First-principles data

beta-Ga2O3, Al_Ga–Be_Ga pair, charge 0, spin 1/2, on the Ga site with 4 O at a mean 1.84 Å and the Ga site with 6 O at a mean 2.00 Å, about C1 symmetry, nucleus: Be with 3 O at 1.60 to 1.65 Å, part of the defect, 2.01 Å from the atom with the most spin by r2SCAN on HSE06 geometries => isotropic ⁹Be HFCC a_iso 2.33 MHz, axial component b of the beryllium-9 hyperfine tensor (A∥ = A_iso + 2b) -0.85 MHz, ⁹Be nuclear quadrupolar coupling constant CQ 1.28 MHz, N↑ − N↓ in the atom's Voronoi cell -0.008 electrons